compound; symmetry; theory; remark; highest optical phonon frequency at Γ [cm^-1]
cubic GaBa2SbO6; Fm-3m, cubic; DFT-LDA; without LO-TO splitting; 749